Calculated properties

Silver in an interstitial position in o-HfO2 in Pca21, #29 was studied in hybrid DFT (HSE06) (remark: a lower state may be missing; the carriers may be the host's own; less sure for a partly filled d or f shell; the host's gap may be too narrow; this method missed its lab check), where its ε(3+/2+) − Ev equals 0.73 eV, its Ec − ε(3+/2+) equals 5.34 eV, its ε(2+/1+) − Ev equals 1.24 eV, its Ec − ε(2+/1+) equals 4.83 eV, its ε(1+/1−) − Ev equals 4.52 eV and its Ec − ε(1+/1−) equals 1.55 eV.